First-principles data

rhombohedral Sn2CGe [R3m] / rSCAN (remark: doubtful: it includes the strain energy of another functional's geometry) / formation energy 0.66 eV per atom